Calculated properties

vacant O site in amorphous In–Ga oxide (In:Ga = 1:1), 180-atom sample no. 8 by DD-PBE0 (remark: a learned potential made the glass; not checked against measurements) -> long-range migration barrier from the deepest site (charge +2) 1.72 eV
pair of neutral Ga and Ir atoms in vacuum, lowest electronic state found, spin-unrestricted by scalar-relativistic MP2 (remark: unlike r2SCAN's) -> net number of unpaired spins (1.6 Å apart) 0.00, net number of unpaired spins (1.8 Å apart) 0.00
clean (110)-oriented RuAl surface, surface Ru atom (bonded to 6 Al and 4 Ru, and to O of the adsorbate; 0.1 Å above the adsorbate-free surface's top heavy atom) beside intact adsorbed H2O2, coverage 1.00 per nm² by r2SCAN on r2SCAN+rVV10 geometries (remark: at best metastable, as a reacted form is lower) -> Bader charge of Ru (ground state) -1.55 e, Bader charge of Ru (with the core hole, counting its charge) -1.40 e
a-InGaZnO₄, Zn atom (bonded to 5 O; 3.73 Å from the defect) at an O vacancy (charge +2; the missing O was bonded to 1 In, 1 Ga and 2 Zn; nearest metals Ga at 2.0 Å, Zn at 2.1 Å, Zn at 2.2 Å, In at 2.4 Å and Ga at 3.5 Å) by r2SCAN meta-GGA (remark: such values missed their lab check; a learned potential made the glass) -> quadrupole coupling C_Q of ⁶⁷Zn -21.3 MHz, field-gradient asymmetry η 0.64
AlCaPd (space group Pbcm, no. 57), r2SCAN structure, axes c < a < b by HSE06 hybrid DFT -> product ρλ of resistivity and mean free path (constant mean free path, along a) 41.2 ×10⁻¹⁶ Ω m², product ρλ of resistivity and mean free path (constant mean free path, along b) 14.5 ×10⁻¹⁶ Ω m², product ρλ of resistivity and mean free path (constant mean free path, along c) 21.3 ×10⁻¹⁶ Ω m², product ρλ of resistivity and mean free path (constant mean free path, from the conductivity's mean over directions) 21.4 ×10⁻¹⁶ Ω m²
amorphous Al₂O₃ surface with OH at an areal density of 7.2 nm⁻², F atom (bonded to Ti; one of 3 alike) of intact adsorbed TiF4, coverage 0.90 per nm² by HSE06 ΔSCF on r2SCAN+rVV10 geometries (remark: not checked against measurements; one small patch, and a learned potential made the glass; the surface is metastable, as it has a lower form; partly dissociated, with a bond stretched by over 18%; a bond of the surface opens) -> core-level F 1s binding-energy shift (relative to F bonded to Ti in gaseous TiF4) -3.64 eV
indium monoarsenide (InAs) (space group F4̄3m, no. 216), slip by 1/2[1-10] on (111), in the shuffle set, under 3% tensile strain along the plane's normal, counting the work against that constant stress by LDA on r2SCAN geometries (remark: not checked against measurements) -> unstable stacking fault energy (relaxed only along the normal) 797 mJ/m²
wurtzite AlN (space group P63mc), P on Al's site, in the growth that favours it most, with chemical potentials relative to the elements of 0 eV for P and -2.23 eV for Al by r2SCAN with HSE06 band edges (remark: an unsure finite-size correction; not checked against measurements) -> formation energy with Fermi level at valence band top (charge -3) 18.95 eV, formation energy with Fermi level at valence band top (charge -4) 24.54 eV
unsupported 6-cation-layer (001) slab cleaved from ferroelectric o-HfO₂ (Pca21), polar axis c, with 1 H2O taken up on each face and 1 × (H⁺ taken off on the positive face and H⁺ added on the negative face) per 26 Å² cell by LDA on r2SCAN+rVV10 geometries (remark: not checked against measurements; sensitive to the arrangement of H) -> vacuum level at the polarization's positive face minus that at its negative face 1.30 eV
an isolated pair of neutral Ni and Ru atoms, lowest electronic state found, head-on collision, by centre-of-mass energy by scalar-relativistic Hartree-Fock (remark: not checked against measurements) -> distance of closest approach (at 3000 eV) 0.4296 Å
indium substituting for aluminum at the 180-degree domain wall on (213̄0) in wurtzite AlN, an IDB* with a kink every 2½ cells, whose step moves those kinks, charge 0, one defect per 82 Å² of wall by r2SCAN on r2SCAN+rVV10 geometries (remark: not checked against measurements) -> binding energy to the wall (positive if they attract) 0.023 eV, size of its energy difference between the two domains 0.000 eV
gas-phase reaction GaMe3 + H2O → GaMe2(OH) + CH4 by PBE0-D3(BJ) (remark: not checked against measurements) -> reaction enthalpy at 298 K -80.7 kJ/mol, reaction entropy at 298 K and 1 bar -6 J/(mol K)